Computed values

When the recoil ejection of SiH3 from the surface of (2×1)-reconstructed Si(100) surface with one H per dimer atom, to which 5.1 HCl per nm² are then added (T = 0 K, supercell area 1.18 nm², one trajectory following a 4.047 eV outward normal recoil of the whole SiH3 species, with its Si atom 2.39 Å deeper than the topmost atom and 1 Si–Si bond to the surface) is calculated with r2SCAN molecular dynamics, the height gain of the SiH3 after 10.43 fs is 0.50 Å, the height gain of the SiH3 after 23.01 fs is 1.02 Å, the height gain of the SiH3 after 38.41 fs is 1.51 Å, the height gain of the SiH3 after 62.61 fs is 2.04 Å, the height gain of the SiH3 after 97.7 fs is 2.51 Å and the height gain of the SiH3 after 147.89 fs is 3.01 Å.